DFT results

K₂ScSbTe₂S₂ in No. 10; HLE17 (remark: doubtful); hole mass (harmonic mean over directions): 0.465 m_e
ScInCO in No. 186; PBEsol; hole mass (harmonic mean over directions): 0.585 m_e; shear modulus (Hill average): 73.68 GPa; Young's modulus (Hill average): 189.8 GPa; elastic constant C11: 275.1 GPa; elastic constant C12: 80.99 GPa